Calculated properties

| Formula | Space group | System | Method | Result |
|---|---|---|---|---|
| CuGa₅Y | P4/mmm | - | LAK | density of states within about 0.2 eV of the Fermi level 0.331 states/eV per atom |
| LaOsSi3 | I4mm | - | SCAN | density of states within about 0.2 eV of the Fermi level 0.343 states/eV per atom |
| Ge₂NiPtSi₂ | R-3m | +2.4% uniaxial deformation along [0001], cell otherwise fixed | HISS | density of states within about 0.2 eV of the Fermi level 0.254 states/eV per atom; energy relative to the unstrained cell 5.360 meV/atom; uniaxial stress, positive in tension 4.289 GPa |
| GaLaPdSn | R3m | - | optB88-vdW | density of states within about 0.2 eV of the Fermi level 0.493 states/eV per atom; mean Fermi velocity 5.155 10⁵ m/s |
| Ag₂InTa | F-43m | - | GGA-PBEsol | density of states within about 0.2 eV of the Fermi level 0.650 states/eV per atom; mean Fermi velocity 3.036 10⁵ m/s; shear modulus (Hill average) 30.85 GPa; Young's modulus (Hill average) 85.92 GPa; elastic constant C11 148.0 GPa; elastic constant C12 126.1 GPa |
| CuPt₅ | P4/mmm | constrained to the Au₅Cu lattice | GGA-PBEsol | density of states within about 0.2 eV of the Fermi level 1.680 states/eV per atom; Drude plasma energy (mean over directions) 5.468 eV; Drude plasma energy (in the basal plane) 5.787 eV; Drude plasma energy (along c) 4.767 eV; resistivity times mean free path, ρλ (mean over directions) 6.877 10⁻¹⁶ Ω m²; resistivity times mean free path, ρλ (in the basal plane) 5.853 10⁻¹⁶ Ω m² |
| Ca₃Cu₂Mg | P4/mmm | (100) biaxial strain, ε = -1% | DFT-LDA | density of states within about 0.2 eV of the Fermi level 0.806 states/eV per atom; energy relative to the unstrained cell 0.977 meV/atom; mean in-plane stress, positive in tension -0.655 GPa |
| C₅Si₄Ti | Cm | - | GGA-PBEsol | density of states within about 0.2 eV of the Fermi level 0.268 states/eV per atom |